First-principles data

compound; space group; system; theory; remark; result
Na8Al3InPb4; P-6m2; -; DFT (PBE); -; density of states within about 0.4 eV of the Fermi level 0.448 states/eV per atom
Al3As2Sb; P2/m; -; r2SCAN+D3(BJ); -; density of states within about 0.4 eV of the Fermi level 0.349 states/eV per atom
Ti4SSe6Te; P3m1; -; PBE+D3(BJ); -; density of states within about 0.4 eV of the Fermi level 0.373 states/eV per atom
WTiMo2S8; P-6m2; -; LDA (VWN); -; density of states within about 0.4 eV of the Fermi level 0.145 states/eV per atom
Ti2CoNiSi2; Amm2; (010)-plane biaxial strain: -1.5%; DFT (PBEsol); -; "density of states within about 0.4 eV of the Fermi level 0.718 states/eV per atom; energy relative to the unstrained cell 6.424 meV/atom; mean in-plane stress, positive in tension -5.528 GPa"
Al6N5P; P3m1; -; DFT (PBE); -; density of states within about 0.4 eV of the Fermi level 0.063 states/eV per atom
Co2Si; Fm-3m; ferromagnetic; DFT (PBE); doubtful; "density of states within about 0.4 eV of the Fermi level 1.260 states/eV per atom; spin polarisation near the Fermi level -25.36 %"
HfTiV2O8; C222; (010)-plane biaxial strain: -1.5%; DFT (PBE); -; "density of states within about 0.4 eV of the Fermi level 0.410 states/eV per atom; spin polarisation near the Fermi level 94.69 %; largest spin moment on one atom 0.987 μB"
Ta6CN2; P-31m; P-31m ordered phase, 67% dissimilar pairs; rSCAN; -; density of states within about 0.4 eV of the Fermi level 0.304 states/eV per atom
NbCo2NiSi2; Pmn21; using the VCo2NiSi2 cell parameters; RPBE; -; density of states within about 0.4 eV of the Fermi level 0.698 states/eV per atom
Co8Si3Ge; Pm; without spin polarization; DFT (PBE); -; density of states within about 0.4 eV of the Fermi level 1.039 states/eV per atom
Th3Au4; R-3; -; DFT (PBEsol); -; density of states within about 0.4 eV of the Fermi level 0.954 states/eV per atom